DFT results

Mn2SiSe4 in No. 62
functional: r2SCAN meta-GGA
shear modulus: 25.6 GPa
Young's modulus of elasticity: 66.0 GPa
Poisson's ratio (μ): 0.29
volumetric mass density: 4.69 g/cm^3
bulk modulus (K): 51.3 GPa
universal elastic anisotropy index: 0.30
experimental value: density = 4.66 g/cm³ (orthorhombic, X-ray density)

GaAlCrF6 in C2
functional: r²SCAN+U
effective density of states in the valence band at 300 K: 1.3e+21 per cm³
energy separation to the next valence band of the same spin: 0.80 eV
ΔE to VB top of opposite spin: 1.86 eV

Rb2Pd3US6 in Fmmm
functional: r2SCAN meta-GGA
effective density of states in the valence band at 300 K: 4.9e+19 per cm³
energy separation to the next valence band of the same spin: 0.16 eV
ΔE to VB top of opposite spin: 0.85 eV

Dy2Fe2Si2C in No. 12
functional: r2SCAN meta-GGA
average Bader volume of Dy: 15.7 Å^3
average Bader volume of Fe: 13.3 Å^3
average Bader volume of Si: 19.0 Å^3
average Bader volume of C: 12.8 Å^3

NbSe2 in No. 186
functional: HSE06 hybrid DFT
theoretical band gap E_g: 0.00 eV
experimental value: NbSe2 (2H, P63/mmc): band gap = 0 eV (a metal, no gap)

BaCrF4 in No. 140
functional: r²SCAN+U
ratio of bulk to shear moduli (K/G): 3.17
longitudinal speed of sound: 4.45 km s⁻¹
transverse sound velocity: 2.10 km s⁻¹
Debye sound velocity v_D: 2.36 km s⁻¹
T_Debye: 274 K
minimum lattice thermal conductivity κ_min: 0.73 W m⁻¹ K⁻¹

CsMnP2S7 in No. 5
functional: r²SCAN+rVV10
magnetization M: 0.36 Bohr magnetons per atom

TlAgSnBr6 in No. 163
functional: r²SCAN+rVV10
principal EFG component V_zz at the Tl site: -1.39 ×10²¹ V/m²
asymmetry parameter η of the Tl EFG tensor: 0.00
principal EFG component V_zz at the Ag site: 1.84 ×10²¹ V/m²
asymmetry parameter η of the Ag EFG tensor: 0.00
principal EFG component V_zz at the Sn site: -0.128 ×10²¹ V/m²
asymmetry parameter η of the Sn EFG tensor: 0.00

V3Cr2Fe in P4/mmm
functional: r2SCAN meta-GGA
ε″ (interband, 0.5 eV): 40
ε″ (interband, 0.75 eV): 37
ε″ (interband, 1 eV): 35
ε″ (interband, 1.25 eV): 29
ε″ (interband, 1.5 eV): 26
ε″ (interband, 2 eV): 25

Ir4Ge5 in No. 116
functional: r²SCAN shifted to the HSE06 gap
theoretical absorption onset energy minus bandgap: 0.05 eV
direct absorption onset at α = 10 μm⁻¹: 1.44 eV
α_dir(589 nm): 51 per μm
theoretical maximum power conversion efficiency of a 0.5 μm thick solar cell from direct absorption: 11.0 %

K2Bi2US6 in No. 12
functional: r²SCAN+rVV10
largest on-site spin moment (sphere-integrated): 1.91 μ_B

SrNiSn3 in No. 107
functional: r2SCAN meta-GGA
reflectance at 450 nm: 56 %
reflectance at 550 nm: 62 %
reflectance at 633 nm: 60 %
reflectance at 650 nm: 60 %